Computed values

With r2SCAN meta-GGA, we obtain for a suspended 0.49 nm diameter [0001]-oriented nanowire of Ru (P6<sub>3</sub>/mmc) (6 atoms per repeat) (remark: this method missed its lab check on elements' work functions; magnetic here, unlike the bulk, perhaps spuriously) an electron work function of 4.46 eV.